Relaxed structures from a DFT study of the aqueous cleavage of the Si-O bond of Si(CH3)2-O in the ring Si(CH3)2O(SiH2O) (a cluster model of a low-k organosilicate) by water (helped by H3PO4); 3 further explicit waters

They can include metastable forms and fragments. Learned potentials proposed many of the starting structures.

The reactants' complex (2 C, 19 H, 10 O, 1 P and 2 Si atoms, singlet), relaxed in B3LYP-D4 in a continuum of water:
34
pbc="F F F"
C -0.36 -2.721 0.951
Si 0.15 -2.024 -0.669
C 1.912 -1.521 -0.807
O -0.371 -2.972 -1.988
Si -1.411 -1.789 -2.549
O -0.933 -0.808 -1.251
O -1.637 0.015 2.774
O 2.428 2.346 1.311
P 0.99 2.212 1.926
O -0.044 2.883 0.938
O 0.708 0.662 1.903
O 0.905 2.844 3.261
O 2.608 1.953 -1.238
O -0.116 1.792 -1.455
O -2.907 0.302 0.403
H -0.089 -2.035 1.767
H 0.164 -3.676 1.119
H -1.445 -2.903 0.983
H 2.15 -0.76 -0.048
H 2.563 -2.394 -0.632
H 2.13 -1.111 -1.805
H -2.834 -2.162 -2.484
H -1.03 -1.226 -3.857
H 3.017 1.102 -1.458
H -2.184 0.14 1.954
H 2.527 2.155 0.313
H -0.113 2.469 0.021
H -0.207 0.396 2.272
H 1.653 1.851 -1.468
H -2.22 -0.053 -0.201
H -0.45 0.864 -1.424
H -0.625 2.245 -2.144
H -2.971 1.243 0.179
H -1.957 0.68 3.403

The products' complex (2 C, 19 H, 10 O, 1 P and 2 Si atoms, singlet), relaxed in B3LYP-D4 in a continuum of water:
34
pbc="F F F"
C 2.421 -0.599 0.887
Si 1.573 -1.153 -0.661
C 2.69 -1.872 -1.949
O 0.421 -2.289 -0.317
Si -0.778 -2.756 0.692
O -1.934 -1.594 0.845
O -2.969 -0.101 -1.239
O -2.494 2.047 0.053
P -1.253 1.985 1.004
O -1.18 0.735 1.819
O 0.052 2.222 0.153
O -1.42 3.301 1.833
O 0.799 0.197 -1.263
O -1.027 -0.145 -3.236
O 0.346 3.748 3.684
H 3.163 0.186 0.667
H 1.693 -0.193 1.607
H 2.945 -1.443 1.364
H 3.184 -2.783 -1.573
H 3.471 -1.149 -2.235
H 2.12 -2.139 -2.854
H -1.448 -3.932 0.104
H -0.19 -3.064 2.017
H 0.178 0.084 -2.027
H -2.327 -0.151 -1.983
H -2.69 1.186 -0.487
H -1.665 -0.724 1.265
H -1.097 0.564 -3.895
H 0.357 1.422 -0.395
H -0.726 3.457 2.557
H 0.153 3.248 4.494
H -0.936 -0.964 -3.75
H 1.225 3.439 3.407
H -2.66 -0.771 -0.587

An intermediate (2 C, 19 H, 10 O, 1 P and 2 Si atoms, singlet), relaxed in B3LYP-D4 in a continuum of water:
34
pbc="F F F"
C 1.19 1.934 0.848
Si 1.942 0.24 0.919
C 2.741 -0.424 2.457
O 3.384 0.455 -0.122
Si 2.895 -0.647 -1.234
O 1.472 -0.884 -0.346
O 0.072 -3.2 0.206
O -2.162 -2.291 -0.698
P -2.121 -0.784 -1.111
O -0.73 -0.491 -1.793
O -2.126 0.001 0.26
O -3.23 -0.42 -2.025
O -3.683 2.282 -2.313
O 0.08 -0.418 1.837
O -2.366 2.524 0.038
H 1.991 2.687 0.915
H 0.687 2.071 -0.124
H 0.459 2.118 1.647
H 2.167 -0.186 3.364
H 3.758 -0.015 2.556
H 2.828 -1.522 2.387
H 3.714 -1.874 -1.311
H 2.613 -0.111 -2.582
H 0.409 -3.95 -0.309
H 0.683 -2.45 0.015
H -1.291 -2.69 -0.332
H 0.076 -0.633 -1.214
H -2.202 1.033 0.185
H -3.603 1.298 -2.28
H -4.634 2.463 -2.257
H -0.732 -0.271 1.297
H 0.066 -1.363 2.062
H -1.497 2.93 -0.115
H -2.849 2.586 -0.829
